DFT results

r²SCAN gives S on O's site next to Zr on Si's site in alpha-quartz SiO2 (space group P3221) (net spin 1 μB at charge -1 and 0 μB at charge -2) (remark: it has rearranged away from the named sites; from an extrapolated curve; such values missed their lab check) a relaxation energy (charge -2, from the geometry of charge -1) of 2.20 eV.